Calculated properties

formula, space group, theory, "Eg (r2SCAN, no SOC) [eV]"
ZnSO4·H2O, C2/c, DFT (r2SCAN), 5.25
(VO)₂(SeO₃)₃, "P2₁/c, no. 14", DFT (r2SCAN), 2.20
C₂₄H₃₄Cl₂N₄NiO₄P₂S₄, "P1̄, no. 2", DFT (r2SCAN), 1.84
PaGeO₄Cl, "C2/m, no. 12", DFT (r2SCAN), 2.98